compound, functional, calculated density [g/cc], signed distance to the hull of all other phases (positive above) [meV atom⁻¹], experimental value
rutile NiF2, r2SCAN+U, 4.81, -665, density 4.72 g/cm³ (pycnometry in benzene)